Simulation summary

Calculations on Zr₆Si (Cmme, orthorhombic) with r²SCAN yield a volume of 21.8 Å³ per atom.